Compound, Space group, Theory, Remark, Heat of formation [eV/atom]
monoclinic CoPtNi2Si4, Pm, DFT (LDA), doubtful: it includes the strain energy of another functional's geometry, -0.65
CsCd4Bi3, P4/mmm, DFT-HSE06, doubtful: it includes the strain energy of another functional's geometry, -0.19
trigonal In2Ga2NAs3, P3m1, DFT-HSE06, doubtful: it includes the strain energy of another functional's geometry, -0.04
MgSn5O6, P4mm, rev-vdW-DF2, -, -1.61